Compound; Space group; Theory; Remark; Heat of formation [eV/atom]
MgCd3Te4; P-43m, No. 215; r²SCAN; -; -0.69
Mg3CdZn4S8; P3m1, No. 156; SCAN+rVV10; doubtful: it includes the strain energy of another functional's geometry; -1.20
ScAgCr2O8; I-4m2; PBEsol; -; -1.91
InScAl2Sb4; I-4, No. 82; PBEsol; -; -0.14
Ta2NbAsP2; Amm2, No. 38; PBEsol; -; -0.92
HfRhBi; F-43m; LDA; -; -0.67
Cs2K2CdP2; R-3m, No. 166; r²SCAN; -; -0.45
TiRu2Al3; Pm; LDA; -; -0.47
AgCuAl; P-3m1, No. 164; SevenNet-0 (machine-learned potential); -; -0.06
Sc2WN4; Fddd, No. 70; PBEsol; -; -1.22
Ga4PN2Sb; Pm, No. 6; HSE06; -; -0.15
PbHg2ZnSe4; Pm, No. 6; BEEF-vdW; -; -0.27